Simulation summary

DFT (r2SCAN) gives the (010) facet of Cd3SeTe2 in No. 44 (t_film = 13.5 Å) a valence band maximum below the vacuum level of 5.62 eV.
DFT (r2SCAN) predicts that an Al dopant on a Ge site in LaCu2Ge2 in No. 139 (25% Al doping) has a density of states within about 0.4 eV of the Fermi energy of 0.331 states/eV per atom.
hybrid DFT (HSE06) predicts that Mg4AsBr3Cl2 in No. 189 (remark: doubtful: it includes the strain energy of another functional's geometry) has a ΔH_mix relative to Mg4AsCl5 (P-62m) and Mg4AsBr5 (P-62m) of -2.276 meV per atom.
RPBE gives cesium peroxide in No. 71 a computed band gap of 1.84 eV.
DFT (PBE) gives a S dopant on a N site (site 2 of 2) in β-silicon nitride in No. 176 (1-in-24 replacement) a ΔE_sub of 5.62 eV.
MACE-MPA-0 (machine-learned potential) gives ZrPtSi2 in No. 31 an incompressibility of 151 GPa.
PBE+D3(BJ) predicts that an In dopant on a Cd site (site 2 of 2) in Cd2SeSO8 in No. 6 (1-in-4 replacement) has a computed widest gap in the density of states around E_F of 1.775 eV and a computed highest occupied to lowest unoccupied eigenvalue gap of 0.000 eV.
DFT (PBE) gives the (010) facet of Pt2GeSi in No. 26 (t_film = 12.1 Å) a vacuum work function of 4.62 eV.
revPBE predicts that MgCdZn2Se4 in No. 6 has a computed widest gap in the density of states around E_F of 1.303 eV and a computed highest occupied to lowest unoccupied eigenvalue gap of 1.303 eV.
HSE06@PBE predicts that InAlGa2P4 in No. 8 has a computed minimum direct energy gap of 1.973 eV.
HSE06@PBE gives the (11-20) facet of magnesium germanium nitride in No. 156 (t_film = 6.4 Å) a valence band maximum below the vacuum level of 5.96 eV.
optB88-vdW gives the (110) surface of SnGe in F-43m (11.0 Å film, hydrogen-capped) (remark: doubtful: it includes the strain energy of another functional's geometry) a γ (relative to bulk and molecular H2) of 0.524 J m⁻².